r²SCAN run on trigonal Al₂NP(112̄0) surface (P3m1), 10.5 Å thick film finished: surface energy γ = 0.3 J/m^2
r²SCAN run on orthorhombic NiPdGeSi(010) surface (Pmc2₁), 5.9 Å thick film finished: surface energy γ = 1.7 J/m^2
LDA run on tetragonal Hf₂Si(101) surface (I4/mcm), 14.0 Å thick film finished: surface energy γ = 2.5 J/m^2
SCAN run on alpha-quartz GeO2 (P3221), (0001) surface, 11.4 Å film (remark: doubtful: it includes the strain energy of another functional's geometry) finished: surface energy γ = 0.7 J/m^2
PET-OMat-S (machine-learned potential) run on rhombohedral ZrHfSe₄(112̄0) surface (R3̄m), 9.9 Å thick film finished: surface energy γ = -0.4 J/m^2
LDA run on HfVSi (P4/nmm), (100) surface, 7.2 Å film (remark: doubtful: it includes the strain energy of another functional's geometry) finished: surface energy γ = 2.9 J/m^2
PBEsol run on monoclinic AlGa₃N₃P(010) surface (Cm), 5.0 Å thick film finished: surface energy γ = 1.2 J/m^2
PBEsol run on cubic PbFeRu₂(110) surface (Fm3̄m), 6.6 Å thick film finished: surface energy γ = 1.6 J/m^2
PBEsol run on wurtzite AlAs(101̄0) surface, 6.9 Å thick film finished: surface energy γ = 0.7 J/m^2
PET-OMat-S (machine-learned potential) run on α-Ti(0001) surface, 6.9 Å thick film finished: surface energy γ = 1.7 J/m^2; vs observed: Ti (P63/mmc): mean surface energy 1.7 J/m²
LDA run on MnFe2Ni3 (P2/m), (001) surface, 6.1 Å film (remark: doubtful: it includes the strain energy of another functional's geometry) finished: surface energy γ = 2.8 J/m^2
r²SCAN run on rock-salt NbC (Fm-3m), (001) surface, 13.4 Å film (remark: doubtful: it includes the strain energy of another functional's geometry) finished: surface energy γ = 1.5 J/m^2; vs observed: NbC (Fm-3m): mean surface energy 2.35 J/m²
PBE run on orthorhombic MoW₂(010) surface (Fmmm), 11.1 Å thick film (remark: doubtful: it includes the strain energy of another functional's geometry) finished: surface energy γ = 3.1 J/m^2
EAM (force field) run on hcp Ni(101̄0) surface (P6₃/mmc), 6.4 Å thick film finished: surface energy γ = 1.8 J/m^2; vs observed: Ni (Fm-3m): mean surface energy 1.86 J/m² (in ultra high vacuum or helium)
SCAN run on In4GaAs5 (Imm2), (100) surface, 4.3 Å film (remark: doubtful: it includes the strain energy of another functional's geometry) finished: surface energy γ = 0.5 J/m^2
PBE run on orthorhombic InAuAsCl(100) surface (Pmn2₁), 8.1 Å thick film finished: surface energy γ = 0.0 J/m^2
PBEsol run on hexagonal PdCo(112̄0) surface (P6̄m2), 6.6 Å thick film finished: surface energy γ = 2.1 J/m^2
WC run on fluorite-type LaH₂(110) surface, 9.9 Å thick film finished: surface energy γ = 1.0 J/m^2
PBE+D3 run on CuPt-type GaInP₂(112̄0) surface, 8.0 Å thick film (remark: doubtful: it includes the strain energy of another functional's geometry) finished: surface energy γ = 0.8 J/m^2
PBEsol run on monoclinic Ga₂InSb₃(010) surface (Cm), 6.7 Å thick film (remark: doubtful: it includes the strain energy of another functional's geometry) finished: surface energy γ = 0.6 J/m^2
PBE run on fluorite-type Ga₂Au(110) surface, 6.6 Å thick film finished: surface energy γ = 0.6 J/m^2
PET-MAD-S 1.6 (machine-learned potential) run on hexagonal MoP(101̄0) surface (P6₃/mmc), 11.0 Å thick film finished: surface energy γ = 1.6 J/m^2
PBE run on orthorhombic AlZnPd₄(100) surface (Pmn2₁), 4.1 Å thick film (remark: doubtful: it includes the strain energy of another functional's geometry) finished: surface energy γ = 1.4 J/m^2
PET-OMat-S (machine-learned potential) run on orthorhombic Nb₂TaCN₂(010) surface (Immm), 4.4 Å thick film finished: surface energy γ = 1.1 J/m^2
PBEsol run on rhombohedral Sb(112̄0) surface (R3̄m), 6.6 Å thick film (remark: doubtful: it includes the strain energy of another functional's geometry) finished: surface energy γ = 0.5 J/m^2
CHGNet 0.3.0 (machine-learned potential) run on trigonal AlIn₃N₄(112̄0) surface (P3m1), 8.6 Å thick film finished: surface energy γ = 0.7 J/m^2
PET-OMat-S (machine-learned potential) run on tetragonal Ni₂SrGe₂(101) surface (I4/mmm), 7.7 Å thick film finished: surface energy γ = 0.9 J/m^2
PET-OMAD-S (machine-learned potential) run on Nb3VC2 (P3m1), (11-20) surface, 9.3 Å film finished: surface energy γ = 3.1 J/m^2
PBEsol run on tetragonal In(001) surface (I4/mmm), 18.0 Å thick film finished: surface energy γ = 0.5 J/m^2; vs observed: In (I4/mmm): mean surface energy 0.6 J/m²
PET-OMat-S (machine-learned potential) run on tetragonal InSc₂YN₄(100) surface (I4̄m2), 6.9 Å thick film finished: surface energy γ = 0.9 J/m^2
PBEsol run on orthorhombic ZnCd₂SeTe₂(010) surface (Imm2), 4.4 Å thick film finished: surface energy γ = 0.3 J/m^2
PBE+D3 run on fluorite-type CuAl₂(110) surface (Fm3̄m), 12.3 Å thick film (remark: doubtful: it includes the strain energy of another functional's geometry) finished: surface energy γ = 1.6 J/m^2